Compound & Space group & System & Method & Remark & Result \\
\hline
hydroxylated (101) face of α-cristobalite SiO2 with 4.9 OH nm⁻² present as single silanols & - & band of the rock of CH3 bonded to Si (2 modes per cell) at the reacting site after the step O-H* + SiMe2(NMe2)2 → O-SiMe(NMe2)2* + CH4, supercell cross-section 1.6 nm² & r2SCAN+rVV10 & such values missed their lab check in r2SCAN+rVV10; the product may have lower forms & intensity-weighted mean harmonic frequency 809 cm⁻¹ \\
an adatom of K on free-standing monolayer 2H-MoTe2 & - & - & hybrid DFT (HSE06) & the defect holds the carrier little better than the perfect sheet does; a charge is only barely stable; such values missed their lab check & (0/−) acceptor level above the valence band 1.56 eV; (0/−) acceptor level below the conduction band 0.01 eV; vacuum-referenced (0/-1) charge transition level -3.65 eV \\
first transition state in the aqueous cleavage of the Ge-F bond of [GeF5-F]²⁻ by water & - & 3 further explicit waters, in pure water, dissociative path; at this point: Ge-F breaks & B3LYP-D4/C-PCM & continuum solvation is poor at so high a charge & length of the Ge–F bond to the leaving group 3.258 Å; imaginary frequency magnitude 68 cm⁻¹ \\
Si(111), with one CH3 on each top Si atom & - & etch step (*Si)3Si(CH3) + H2O(g) + H2O(g) → (*Si)2Si(CH3)(OH) + *SiH + H2O(g) (H2O breaking the Si-Si back bond, with a second H2O as the proton's relay), 1.15 nm² cell & r2SCAN+rVV10 & the saddle covers only a later part of the step & change Δp in the outward component of the cell's electric dipole moment from the starting surface to the activated complex 0.20 e Å \\
NH3* dissociation to NH2* + H* on O/Ru(10-15) with 8.9 O atoms/nm² & - & cell cross-section 1.35 nm^2 & rev-vdW-DF2 & this method missed its lab check on clean surfaces' barriers; the layer rearranges into a higher form than its reference, and a lower one may exist; the barrier may be too high, as the path starts above the reactants' lowest state; the search may have missed a lower arrangement of the layer & forward activation barrier from the adsorbed reactant 1.72 eV; reverse E_a relative to isolated adsorbed products 1.07 eV \\
hydroxylated α-Al2O3(0001) slab with 15.3 bridging OH per nm² of surface & - & ordered monolayer of the aminosilane C22H49NSi (O-H* + R-SiMe2(NMe2) → O-SiMe2R* + HNMe2, R = octadecyl), 2.56 × 10¹⁴ molecules/cm², 2 per cell & BEEF-vdW on rev-vdW-DF2 geometries & this kind of calculation missed its lab check; such changes were mostly too negative & vacuum level shift ΔE_vac on coating, excluding band bending 0.40 eV \\
low-density a-InGaZnO4 model with ρ = 4.75 g·cm⁻³ & - & In atom (bonded to 5 O; 3.58 Å from the defect) at an O vacancy holding two H (charge +2; as one H on metal and a hydroxyl; the missing O was bonded to 2 In and 1 Ga; nearest metals Ga at 1.7 Å, In at 2.0 Å, In at 2.3 Å, In at 3.6 Å and Zn at 4.6 Å) & DFT (r2SCAN) & not checked against measurements; a learned potential made the glass; without the cell's charged background, about 0.2 eV higher per unit of positive charge; with the core hole its sign may differ & In 1s binding energy shift in the initial-state approximation, relative to the In mean in the pristine film 0.05 eV; initial-state indium 1s core-electron binding energy minus that of the same atom without the defect 0.02 eV \\
clean (100) surface of TiN & - & reaction [C6H5N]H* + HfCl4 → [C6H5N]HfCl3* + HCl at a full inhibitor layer of aniline (bound by aniline → C6H6N* + ½ H2; 4.5 per nm²), less one molecule per cell,, simulation cell cross-section 1.78 nm² & optB88-vdW//r2SCAN+rVV10 & not checked against measurements & reaction energy from the separated reactants to the separated products 0.99 eV \\
neutral Cl atom interacting with a neutral Au atom in vacuum & - & minimum-energy electronic state among those found & scalar-relativistic r2SCAN & - & highest occupied one-electron energy level at an internuclear separation of 0.3 Å -3.83 eV; highest occupied one-electron energy level at an internuclear separation of 0.35 Å -3.55 eV; highest occupied one-electron energy level at an internuclear separation of 0.4 Å -3.23 eV; highest occupied one-electron energy level at an internuclear separation of 0.45 Å -3.01 eV; highest occupied one-electron energy level at an internuclear separation of 0.5 Å -2.83 eV; highest occupied one-electron energy level at an internuclear separation of 0.6 Å -2.73 eV \\
surface step SiH4* + Br* ⟶ SiH3* + HBr* on C54-type TiSi2(111) terminated by Si & - & - & harmonic transition-state theory on RPBE//rev-vdW-DF2 & - & log10 of the reverse reaction rate per site in s⁻¹ at unit coverages and 300 °C 9.1 \\
orthorhombic Pbcn HfO2 & - & epitaxially strained to the (111) plane of the polar phase at +2% biaxial strain, in its own lowest-energy orientation & r2SCAN+rVV10 & not checked against measurements & smallest of the three pseudocubic lattice parameters 4.996 Å; b_pc (a_pc ≤ b_pc ≤ c_pc) 5.179 Å; longest pseudocubic lattice constant 5.539 Å \\
Ga-doped wurtzite Al0.67Sc0.33N with Ga on 16.7% of cation sites & - & (0001) film, ε_xx = ε_yy = -1%, single SQS cell (Al24Sc16Ga8N48) & DFT-PBEsol & not checked against measurements & open-circuit longitudinal sound velocity along the c axis 8.18 km/s \\
amorphous Si3N4 surface with 4.3 NH2 nm⁻² and 4.3 NH nm⁻² & - & reaction [CO2]H* + RuO4 → [CO2]ORuO2(OH)* at a full inhibitor layer of HCOOH (bound by HCOOH + NH2* → CHO2* + NH3; 4.3 per nm²), simulation cell cross-section 1.16 nm² & optB88-vdW//r2SCAN+rVV10 & not checked against measurements; its edge-sharing tetrahedra may be unusually reactive; one patch of a glass that a learned potential made; the slab has a lower form & transition-state energy relative to the separated reactants 0.21 eV; energy barrier with respect to the adsorbed state 0.81 eV; ΔE_rxn (separated reactants → adsorbed products) -1.92 eV \\
gaseous Ir(CNMe)⁻ & - & singlet, anion of: (methyl isocyanide)iridium & B2GP-PLYP-D3(BJ)//ωB97X-D3(BJ) & - & singlet–triplet electronic energy gap (E_T − E_S) 0.97 eV \\
a-Ga-Zn-O (cation ratio Ga:Zn = 1:2) & - & H atom (neighbours Zn at 1.68 Å (which has 3 O), Zn at 1.85 Å (4 O); nearest O at 2.51 and 2.54 Å) with the most spin in its sphere at interstitial H (charge 0; as H on metal; nearest metals Zn at 1.7 Å, Zn at 1.9 Å, Ga at 2.9 Å, Zn at 3.6 Å and Ga at 3.7 Å) & DFT (r2SCAN) & a learned potential made the glass; the structure isn't a minimum in HSE06; this form is never the stable one in HSE06 & isotropic hyperfine constant A_iso of ¹H 646 MHz; principal ¹H hyperfine coupling constant of least magnitude 644 MHz; intermediate-magnitude principal value of the ¹H hyperfine tensor 646 MHz; A_max(¹H) (hyperfine principal value of largest magnitude) 649 MHz \\
GaAs & - & As_i center, most stable geometry for each charge state & DD-r2SCAN & - & (+/0) donor level above the valence band 0.88 eV; rate of change with pressure of E_T − E_V for the (+1/0) level -23 meV/GPa; d(E_C − E_T)/dp, +1/0 level 137 meV/GPa \\
elementary step SiH3Cl* + * → SiH2Cl* + H* on W(110) & - & - & harmonic transition-state theory on r2SCAN+rVV10//rev-vdW-DF2 & the same calculation in rev-vdW-DF2 missed its lab check on barriers; it probably has a faster way to split & lg(k_fwd/s⁻¹) at 200 °C 12.8; lg(k_fwd/s⁻¹) at 300 °C 12.9; lg(k_fwd/s⁻¹) at 400 °C 12.9; log10 of the reverse reaction rate per site in s⁻¹ at unit coverages and 300 °C 9.0; common logarithm of the reaction probability per molecule striking the surface from the gas at 300 °C 0.0 \\
single Cl-for-O substitution in an amorphous oxide with cation composition In:Ga:Zn = 1:3:2 & - & O site, defect-free cell: d(O–Ga) = 1.85 Å, d(O–In) = 2.06, 2.12 Å, d(O–Zn) = 2.47 Å & HSE06 (relaxed in HSE06) & a learned potential made the glass; not checked against measurements; one site in one model; includes a lasting rearrangement of the glass & (+/−) transition level below the conduction band 0.13 eV \\
AlN & - & As_N center, charge state q = 0 & hybrid DFT (HSE06) & - & As self-force constant along the softest principal axis 22.3 eV/Å²; middle eigenvalue of the on-site force-constant matrix of As 23.1 eV/Å²; on-site force constant of As along the stiffest direction 23.1 eV/Å² \\
aqueous cleavage of the Si-O bond of Si((CH2)3NH2)(OH)2-OSiH3 (a cluster model of a low-k film or a silane's monolayer) by F⁻ & - & explicit solvation by 3 further H2O, 1 mol dm⁻³ etchant, by an associative mechanism & LC-ωPBE-D3(BJ)/SMD//B3LYP-D4 & this method missed its lab check & G(reactant complex) − G(separated reactants) at 25 °C 25.7 kJ/mol; G(TS1) − G(separated reactants) for Si–F formation at 25 °C 69.8 kJ/mol; free energy of the adduct intermediate relative to the isolated reactants at 25 °C 59.8 kJ/mol; ΔG of TS2 vs. separated reactants (Si–O cleavage, 25 °C) 84.8 kJ/mol; free energy of the product complex with respect to the isolated reactants at 25 °C 49.0 kJ/mol \\
SiH2(NMe2)2 adsorbed on bare monoclinic ZrO2(-111) & - & adsorbed as the whole molecule, 0.75 per square nanometre & rev-vdW-DF2//r2SCAN+rVV10 & not checked against measurements & ΔE_ads (negative means binding) -1.81 eV \\
gaseous GaMe2(NEtMe) & - & name: (ethylmethylamido)dimethylgallium & B2GP-PLYP-D3(BJ)//ωB97X-D3(BJ) & not checked against measurements; the ion is at best metastable & AEA -0.23 eV; vertical detachment energy of the anion 0.57 eV \\
Ni & Fm-3m & He migration by the interstitial mechanism, ferromagnetic, at the highest saddle for diffusion in three dimensions, He next to 4 Ni & RPBE & - & He Bader charge -0.12 e; He Bader volume 3.5 Å^3; local magnetic moment on He 0.01 μB; defect-induced change in the total magnetic moment -0.4 μB \\
rutile TiO2 with 1 Sn for Ti in 8 formula units & - & (001) film at +2% biaxial strain, space group P1, the ideal rutile cell's axes a ≤ b, single domain at 0 K and fixed strain & DFT-PBEsol & the same calculation in r2SCAN+rVV10 missed its lab check; functionals disagree on whether it's polar; the cell is polar, so this may be a frozen ferroelectric's response; undoped rutile TiO2 comes out much too soft & large-signal ε_r (E ⊥ film plane, ±1 MV/cm) 179; P_ind normal to the film (E = 1 MV/cm, stiffer sense) 14.00 μC/cm²; volumetric energy storage density (ESD) at 1 MV/cm across the film thickness in the stiffer bias polarity 6.60 J/cm³ \\